1. ordered Sr0.5Ca0.5I2 [P2/m, monoclinic], Br replacing I (next to 1 Ca and 2 Sr), 1 in 16: HSE06+D3(BJ) substitution energy -0.42 eV
2. Fe-Pt-Pd-Ni compound Fe2PtPdNi8 [P4/mmm, tetragonal], neutral Ni antisite on the Pt site, 48-atom cell: BEEF-vdW density of states within about 0.4 eV of the Fermi level 1.028 states/eV per atom, spin polarisation near the Fermi level -54.80 %, net spin moment of the cell 44.99 μB, largest spin moment on one atom 2.902 μB
3. Y-Au-Ag compound Y3Au2Ag3 [P-62m, hexagonal], (10-10) face, 6.4 Å film: DFT (PBEsol) work function 3.43 eV
4. lead zinc tin sulfide Pb3Zn2Sn3S8 [Cm, monoclinic]: PET-MAD-S 1.6 (machine-learned potential) volume 25.5 Å³ per atom